NbSeS2 (space group P-1) by r²SCAN+rVV10 => mean effective mass m* of the heavier charge carrier 1.10 m0
SrCa2Sb2 (space group P-3m1) by r²SCAN+rVV10 => mean effective mass m* of the heavier charge carrier 0.66 m0
GaSi3P (space group R3m) by r2SCAN meta-GGA => mean effective mass m* of the heavier charge carrier 0.38 m0
Sr2OBr2 (space group Ibam) by r²SCAN+rVV10 => mean effective mass m* of the heavier charge carrier 4.35 m0, ⟨m*⟩(heavier carrier)/⟨m*⟩(lighter carrier) 11.77
Sr3SnS4 (space group R3m) by r2SCAN meta-GGA => mean effective mass m* of the heavier charge carrier 0.47 m0
β-TeO2 (space group Pbca) by r2SCAN meta-GGA => mean effective mass m* of the heavier charge carrier 1.24 m0, ⟨m*⟩(heavier carrier)/⟨m*⟩(lighter carrier) 2.31
Sr2GaNbO6 (space group I4/m) by r²SCAN+rVV10 => mean effective mass m* of the heavier charge carrier 1.87 m0, ⟨m*⟩(heavier carrier)/⟨m*⟩(lighter carrier) 1.01